HSE06 on r2SCAN geometries run on indium zinc oxide (amorphous, 5 In per 1 Zn), O atom (bonded to 3 In and 1 Zn; 3.99 Å from the defect) at an O vacancy (charge 0; the missing O was bonded to 3 In; nearest metals In at 1.8 Å, In at 1.9 Å, In at 2.4 Å, Zn at 3.0 Å and In at 3.8 Å) (remark: such values missed their lab check; a learned potential made the glass) finished: ¹⁷O quadrupole coupling C_Q (eQV_zz/h) = 1.54 MHz
HSE06 on r2SCAN geometries run on amorphous In-Ga-Zn oxide (In:Ga:Zn = 1:4:1), O atom (bonded to 1 In, 1 Ga and 1 Zn; 2.52 Å from the defect) at an O vacancy (charge +2; the missing O was bonded to 2 In and 1 Ga; nearest metals In at 2.3 Å, Ga at 2.7 Å, In at 2.8 Å, Ga at 3.1 Å and Ga at 3.3 Å) (remark: such values missed their lab check; a learned potential made the glass; the sign means little, as η is near 1) finished: ¹⁷O quadrupole coupling C_Q (eQV_zz/h) = 4.65 MHz
LAK on r2SCAN geometries run on indium gallium oxide (amorphous, 1 In per 2 Ga), O atom (bonded to 2 In and 1 Ga; 2.75 Å from the defect) at an O vacancy holding one H (charge +1; as H on metal; the missing O was bonded to 2 In and 1 Ga; nearest metals Ga at 1.7 Å, In at 2.1 Å, In at 2.3 Å, Ga at 3.4 Å and Ga at 3.5 Å) (remark: such values missed their lab check; a learned potential made the glass) finished: ¹⁷O quadrupole coupling C_Q (eQV_zz/h) = 5.57 MHz
HSE06 on r2SCAN geometries run on gallium zinc oxide (amorphous, 5 Ga per 1 Zn), O atom (bonded to 3 Ga; 2.68 Å from the defect) at an O vacancy (charge 0; the missing O was bonded to 3 Ga; nearest metals Ga at 1.4 Å, Ga at 1.6 Å, Ga at 2.6 Å, Ga at 3.3 Å and Ga at 3.3 Å) (remark: such values missed their lab check; a learned potential made the glass; includes a lasting rearrangement of the glass) finished: ¹⁷O quadrupole coupling C_Q (eQV_zz/h) = 4.25 MHz
HSE06 on r2SCAN geometries run on indium gallium oxide (amorphous, 1 In per 5 Ga), O atom (bonded to 3 Ga; 2.85 Å from the defect) at an O vacancy (charge 0; the missing O was bonded to 3 Ga; nearest metals Ga at 1.4 Å, Ga at 1.7 Å, Ga at 2.1 Å, Ga at 3.1 Å and Ga at 3.6 Å) (remark: such values missed their lab check; a learned potential made the glass) finished: ¹⁷O quadrupole coupling C_Q (eQV_zz/h) = 5.12 MHz
LAK on r2SCAN geometries run on amorphous In-Ga-Zn oxide (In:Ga:Zn = 3:2:1), O atom (bonded to 3 In and 1 Ga; 2.93 Å from the defect) at an O vacancy with one H 2.9 Å away (charge -1; as H on metal; the missing O was bonded to 1 In, 1 Ga and 2 Zn; the metals nearest to the vacant site are Ga at 1.7 Å, In at 1.9 Å, Zn at 2.2 Å, Zn at 2.3 Å and In at 3.6 Å) (remark: such values missed their lab check; a learned potential made the glass; it may ionize in a larger cell; metals trap two of the electrons, and in HSE06 such forms are almost never as stable as charge +1) finished: ¹⁷O quadrupole coupling C_Q (eQV_zz/h) = 1.28 MHz
r2SCAN meta-GGA run on amorphous In-Ga oxide (In:Ga = 2:1), O atom (bonded to 2 In and 2 Ga; 3.18 Å from the defect) at an O vacancy (charge +2; the missing O was bonded to 4 In; nearest metals In at 1.8 Å, In at 2.3 Å, In at 2.5 Å, In at 2.8 Å and Ga at 3.5 Å) (remark: such values missed their lab check; a learned potential made the glass; includes a lasting rearrangement of the glass) finished: ¹⁷O quadrupole coupling C_Q (eQV_zz/h) = 3.03 MHz, electric-field-gradient (EFG) asymmetry η = 0.73
HSE06 on r2SCAN geometries run on amorphous Ga-Zn oxide (Ga:Zn = 1:1), O atom (bonded to 1 Ga and 3 Zn; 3.40 Å from the defect) at an O vacancy (charge 0; the missing O was bonded to 4 Zn; nearest metals Zn at 1.8 Å, Zn at 1.8 Å, Zn at 1.9 Å, Zn at 3.0 Å and Ga at 3.3 Å) (remark: such values missed their lab check; a learned potential made the glass; the sign means little, as η is near 1) finished: ¹⁷O quadrupole coupling C_Q (eQV_zz/h) = -2.43 MHz
LAK on r2SCAN geometries run on In-Ga-Zn oxide (amorphous, 1:3:6 metal atomic ratio), O atom (bonded to 1 Ga and 3 Zn; 3.81 Å from the defect) at an O vacancy with one H 3.6 Å away (charge -1; as H on metal; the missing O was bonded to 4 Zn; the metals nearest to the vacant site are Zn at 1.6 Å, In at 1.6 Å, Zn at 1.9 Å, Zn at 3.3 Å and Zn at 3.5 Å) (remark: such values missed their lab check; a learned potential made the glass; metals trap two of the electrons, and in HSE06 such forms are almost never as stable as charge +1) finished: ¹⁷O quadrupole coupling C_Q (eQV_zz/h) = 3.00 MHz